Simulation summary

Compound & Method & Remark & Activation energy (E$_{a}$) relative to the adsorbed reactant state [eV] \\
\hline
reaction Hf(Cp)* → Hf* + (Cp)* on Hf/N-terminated HfN(100) & r²SCAN+rVV10//rev-vdW-DF2 & the same calculation in rev-vdW-DF2 missed its lab check; the program warned about an electronic state; the saddle has no imaginary mode on a rigid slab; close to its periodic image, so may depend on the cell's size; a much lower path may exist & 1.68 \\